Simulation summary

With transition-state theory on rev-vdW-DF2//r2SCAN+rVV10 (no better than guessing on published processes), we obtain for the initial uptake of HfCl4 after the inhibitor pyrrole (100 Pa; a layer with a one-molecule gap in each cell wherever it stays) on pair of bare Cu(111) and, as its reference, amorphous HfO2 with 6.7 OH/nm² (P_prec = 10 Pa) (remark: this method missed its lab check on sticking probabilities; first steps on ideal surfaces, not a film's selectivity; one patch of a glass that a learned potential made; the limits are for a further step that takes 1 s or no time; this approach missed its lab check on selectivity; uptake on Cu(111) is rough; uptake on HfO2 is rough) a lower bound on the uptake rate on Cu(111) relative to that on HfO2 at 150 °C, as log10 of -8.8 and a log10(uptake rate on Cu(111) / uptake rate on HfO2) at 150 °C, upper limit of 0.0.